{"compound": "Bi₂Hf₃NiZr₃", "space_group": "P6̄2m", "method": "r2SCAN", "optical reflectivity R at 450 nm [%]": 43, "optical reflectivity R at 550 nm [%]": 50, "optical reflectivity R at 633 nm [%]": 51, "optical reflectivity R at 650 nm [%]": 52}
{"compound": "Y2CuGa3", "space_group": "Pmm2", "method": "r2SCAN", "optical reflectivity R at 450 nm [%]": 42, "optical reflectivity R at 550 nm [%]": 45, "optical reflectivity R at 633 nm [%]": 55, "optical reflectivity R at 650 nm [%]": 56}
{"compound": "NbZn", "space_group": "P4/mmm", "method": "r2SCAN", "optical reflectivity R at 450 nm [%]": 55, "optical reflectivity R at 550 nm [%]": 50, "optical reflectivity R at 633 nm [%]": 49, "optical reflectivity R at 650 nm [%]": 49}
{"compound": "PdPt₅Zn₂", "space_group": "Pbam", "method": "r2SCAN", "optical reflectivity R at 450 nm [%]": 60, "optical reflectivity R at 550 nm [%]": 68, "optical reflectivity R at 633 nm [%]": 64, "optical reflectivity R at 650 nm [%]": 64}